First-principles data

Within r²SCAN+rVV10, SnK₂SiH₆ [Pm, No. 6] is found to have a density of 2.27 g/cm³, an energy above competing phases of 85 meV/atom and a cohesive energy of 2.57 eV/atom.

Within r²SCAN+rVV10, Cr₂S₂IBr [Pmm2, No. 25] is found to have a density of 4.34 g/cm³, an energy above competing phases of 9 meV/atom and a cohesive energy of 3.73 eV/atom.

Within PBE, Pd₂AsI₂ [R3m, No. 160] is found to have a density of 6.71 g/cm³, an energy above competing phases of 49 meV/atom, a cohesive energy of 2.84 eV/atom and a states at Fermi level of 0.77 per eV per atom.

In3Si2H2S3 [P21/m] was studied in r²SCAN+rVV10, where its density equals 3.67 g/cm³, its energy above competing phases equals 40 meV/atom and its cohesive energy equals 3.53 eV/atom.

BaTeO₂F₄ [Cm, No. 8] was studied in r2SCAN, where its density equals 5.14 g/cm³ and its cohesive energy equals 4.18 eV/atom.

YCu₂Ag₃ intermetallic [P6/mmm, No. 191] was studied in r2SCAN, where its density equals 8.25 g/cm³, its energy above competing phases equals 141 meV/atom, its cohesive energy equals 3.48 eV/atom and its states at Fermi level equals 0.51 per eV per atom.

Within r2SCAN, CaAg₂C₄N₄ [P2/m, No. 10] is found to have a density of 2.91 g/cm³, an energy above competing phases of 389 meV/atom and a cohesive energy of 5.21 eV/atom.

cesium rubidium oxide (CsRbO) [F4̄3m, No. 216] was studied in r²SCAN+rVV10, where its density equals 4.72 g/cm³, its energy above competing phases equals 38 meV/atom and its cohesive energy equals 2.59 eV/atom.

Within r2SCAN, rubidium peroxide [Immm, No. 71] is found to have a density of 3.81 g/cm³, an energy above competing phases of -96 meV/atom and a cohesive energy of 2.92 eV/atom. Experiment gives it a density of 3.8 g/cm³.

metaboric acid [P2₁, No. 4] was studied in PBEsol, where its density equals 2.63 g/cm³. Experimentally, HBO2 (phase not stated) has a density of 2.486 g/cm³.

Within r2SCAN, sodium neodymium oxide (NaNdO₂) [I4₁/amd, No. 141] is found to have a density of 5.36 g/cm³ and an energy above competing phases of -97 meV/atom.

Sc₃Li₁₀TeBr₁₇ [I4̄c2, No. 120] was studied in r2SCAN, where its density equals 3.61 g/cm³ and its cohesive energy equals 3.47 eV/atom.